Computed values

[HSE06] 3R-MoS2 (R3m), Be on Mo's site: nearest-neighbour Be–S distance, charge state 0 = 2.04 Å, distance of the Be atom from the lattice site, charge 0 = 0.84 Å, nearest-neighbour Be–S distance, charge state -1 = 2.03 Å, distance of the Be atom from the lattice site, charge -1 = 0.82 Å, nearest-neighbour Be–S distance, charge state -2 = 2.04 Å, distance of the Be atom from the lattice site, charge -2 = 0.81 Å